hexagonal Mn2SeTe (P-6m2, no. 187) (+1.6% isotropic strain within the (0001) plane) was studied in GGA-PBE, where its highest spin moment of any atom equals 3.918 μB, its ΔE vs. the undeformed cell equals 2.268 meV/atom and its mean in-plane stress (negative in compression) equals 1.348 GPa.
Within PBE+U, tetragonal Rb2KMnF7 (P4/mbm, no. 127) is found to have a highest spin moment of any atom of 2.970 μB.
Mg3Cr2O7 (Cmcm) was studied in PBE+U, where its highest spin moment of any atom equals 2.210 μB.
monoclinic LiFeSe2O8 (C2/m, no. 12) was studied in r²SCAN, where its highest spin moment of any atom equals 4.170 μB.
V4Sn2O9F2 (C2/m) was studied in PBE+U, where its highest spin moment of any atom equals 1.130 μB.
Within LDA, trigonal NbReSe2Te2 (P3m1, no. 156) (remark: doubtful) is found to have a highest spin moment of any atom of 0.000 μB.
Within GGA-PBE, orthorhombic Na7CrP4 (Pmn2_1, no. 31) is found to have a highest spin moment of any atom of 1.280 μB.